Calculated properties

crystal; space group; system; functional; remark; result
InBi₃Se₆; P2₁/m, No. 11; Br substitutional on Se (site 2 of 6), 1 in every 24 substituted; rVV10; doubtful: it includes the strain energy of another functional's geometry; energy of substitution -0.85 eV
Sn2Se3; R-3c; (10-11) surface, 8.7 Å film; r2SCAN; -; calculated energy gap 0.00 eV